First-principles data

| Formula | Symmetry | Case | Theory | Result |
|---|---|---|---|---|
| YZrCl2 | - | sheet, +2.4% biaxial strain in its plane | PBE | ⟨d_NN⟩ 2.720 Å; height difference Δz between the highest and lowest atoms 6.007 Å; smallest first-neighbour distance of chlorine 2.681 Å; longest Cl bond length in the first coordination shell 2.759 Å |
| LaAgTa2O7 (lanthanum silver tantalum oxide) | I-4m2 | ε = -3% along [110], all other strain components zero | PBEsol | ⟨d_NN⟩ 2.020 Å; smallest first-neighbour distance of silver 2.271 Å; longest Ag bond length in the first coordination shell 2.271 Å |
| rock-salt NbC | Fm-3m | on the lattice of NbN | PBEsol | ⟨d_NN⟩ 2.186 Å; average nearest-neighbor distance at the 6-coordinate C site 2.186 Å |
| TiMoN2 | P-6m2 | +1.5% uniaxial strain along [0001], other dimensions held | PBE | ⟨d_NN⟩ 2.167 Å; smallest first-neighbour distance of nitrogen 2.143 Å; longest N bond length in the first coordination shell 2.207 Å |
| TaNbO5 (tantalum niobium oxide) | P21/m | (001)-plane biaxial strain: +1.6%, cell clamped out of plane | PBE | ⟨d_NN⟩ 1.890 Å; smallest first-neighbour distance of niobium 1.783 Å; longest Nb bond length in the first coordination shell 2.230 Å |
| karrooite (MgTi2O5) | Cmcm | +2% biaxial strain in the (100) plane, other dimensions held | r2SCAN | ⟨d_NN⟩ 1.909 Å; smallest first-neighbour distance of oxygen 1.824 Å; longest O bond length in the first coordination shell 2.244 Å |
| ordered Sn0.375Si0.625 | Pm | constrained to the Ge3Si5 lattice | r2SCAN | ⟨d_NN⟩ 2.304 Å; average nearest-neighbor distance at the 4-coordinate Sn site 2.477 Å |
| ordered W0.5Mo0.5Se2 | P-6m2 | (0001)-plane biaxial strain: +1.6%, cell clamped out of plane | PBE+D3(BJ) | ⟨d_NN⟩ 2.543 Å; smallest first-neighbour distance of tungsten 2.547 Å; longest W bond length in the first coordination shell 2.547 Å |